Simulation summary

Within HSE06, KInS (space group Cmcm) is found to have a calculated band gap of 0.8 eV.

Within HSE06@PBE, RbTe (space group Pbam) (+1.6% uniaxial strain along [100]) is found to have a calculated band gap of 1.6 eV.

sodium barium arsenide (Na4BaAs2) (space group No. 166) was studied in HSE06, where its calculated band gap equals 1.2 eV.

beryllium mercury sulfide (Be3HgS4) (space group No. 215) was studied in HSE06, where its calculated band gap equals 3.4 eV.

Within r2SCAN, Y2AsP (space group P4/mmm) is found to have a calculated band gap of 0.0 eV.

Within GW (G0W0@r²SCAN), a sheet of ordered SnSe0.75Te0.25 is found to have a calculated band gap of 2.0 eV.

NiAs-type scandium monotelluride (-0.8% strain applied along the [11-20] axis) was studied in MS2, where its calculated band gap equals 0.0 eV.

In2B2N3As (space group No. 160) was studied in PBEsol, where its calculated band gap equals 0.0 eV.